Calculated properties

Compound & Method & Remark & Bond dissociation energy D_0 [eV] \\
\hline
removal of one chlorine atom from an isolated WOCl molecule to leave WO & PBE0-D3(BJ)//ωB97X-D3(BJ) & not checked against measurements; a ground state's spin is unsure & 4.71 \\
reaction AsS(g) → As(g) + S(g) & PBE0-D3(BJ)//ωB97X-D3(BJ) & not checked against measurements & 4.00 \\
gas-phase dissociation ZrPhCl3 → ZrCl3 + Ph & r2SCAN-D4//ωB97X-D3(BJ) & not checked against measurements & 3.25 \\
removal of one hydrogen atom from an isolated SiH$_{2}$Cl$_{2}$ molecule to leave SiHCl$_{2}$ & B2GP-PLYP-D3(BJ)//ωB97X-D3(BJ) & not checked against measurements & 3.80 \\
gas-phase dissociation Al(iPr) → Al + iPr & PBE0-D3(BJ)//ωB97X-D3(BJ) & not checked against measurements & 2.41 \\
the gas-phase dissociation RuBr(CO)4 → Ru(CO)4 + Br & ωB97M-V//ωB97X-D3(BJ) & not checked against measurements & 2.42 \\
gas-phase dissociation GaMe(SH) → GaMe + SH & CCSD(T)//ωB97X-D3(BJ) & not checked against measurements & 1.98 \\
removal of one hydrogen atom from an isolated CH$_{2}$BrI molecule to leave CHBrI & PBE0-D3(BJ)//ωB97X-D3(BJ) & not checked against measurements & 3.94 \\